With r2SCAN+rVV10, we obtain for CdMgTe4Zn2 (#121) a distance between the nearest zinc and tellurium atoms of 2.65 Å, a distance between the nearest magnesium and tellurium atoms of 2.77 Å and a distance between the nearest cadmium and tellurium atoms of 2.81 Å.

Calculations on a Si antisite on the Zn site in Cu2ZnSiS4 (copper zinc silicon sulfide) (#31) with r2SCAN with HSE06 band edges yield a (-/2-) charge transition level above the VBM of 2.29 eV and a (-/2-) charge transition level below the CBM of 0.38 eV.